Simulation summary

When a V_Sb⁰ center in cubic Li₃Sb (supercell size: 32 atoms) is calculated with PBEsol+D3(BJ) (remark: doubtful: the moment doesn't fit the electron count, so bands are partly filled on this k-mesh), the total spin magnetic moment of the cell is 0.852 Bohr magnetons and the largest on-site spin moment is 0.011 Bohr magnetons.
We ran DFT-PBE on Li₂ZnSiGeO₆ [P2] and found that its mass density is 3.036 g cm⁻³, its average nearest-neighbour interatomic distance is 1.757 angstrom, its a-axis length is 5.282 angstrom, its cell parameter along the b axis is 5.973 angstrom, its unit cell dimension c is 5.464 angstrom and its cell angle beta (conventional cell) is 118.9 degrees.
When a CuAl(112̄0) slab [R3̄m] (5.5 Å thick film) is calculated with WC, the computed band gap E_g is 0.00 eV. Experiment gives bulk CuAl (body-centered orthorhombic) a band gap of 0 eV (metallic, no gap).
When a neutral Ta vacancy (site 1 of 2) in ZrTa4C5 [C2/m] (30-atom cell, from the pure elements) is calculated with MACE-MPA-0 (machine-learned potential), the formation energy E_f is 4.22 eV.